Calculated properties

compound; space group; functional; reflectance (450 nm) [%]; reflectance (550 nm) [%]; reflectance (633 nm) [%]; reflectance (650 nm) [%]
AgCuAs2Se4; Fmm2; r2SCAN+rVV10; 49; 56; 62; 63
ZrPd8Sn2; C2/m; r2SCAN; 54; 56; 54; 54
IrRh2Mn; I4/mmm; r2SCAN; 69; 68; 70; 70
Tc3P; I-42m; r2SCAN; 62; 64; 63; 64
WTa4Hf; C2/m; r2SCAN; 44; 47; 56; 58
In9Zn2Sr3; Immm; r2SCAN; 68; 65; 65; 65
SnNiHo; P-62m; r2SCAN; 45; 47; 57; 56
Ni6Ca2GeC; R-3m; r2SCAN; 43; 49; 56; 57
CuPS; Pnma; r2SCAN; 40; 34; 33; 33
Pa3CeRb4O12; Im-3m; r2SCAN; 16; 11; 9; 8
Zn5HfY4; P4/mmm; r2SCAN; 50; 50; 49; 50
CuPt2Mg4; R-3m; r2SCAN; 62; 71; 76; 76
NiCo4Cr; P4/mmm; r2SCAN; 62; 63; 67; 67
NbVCAs; P63mc; r2SCAN; 47; 52; 56; 56
ThCr2Si2-type Co2NdP2; -; r2SCAN; 38; 43; 47; 48
Zn4AuCa5; P4/mmm; r2SCAN; 49; 49; 55; 63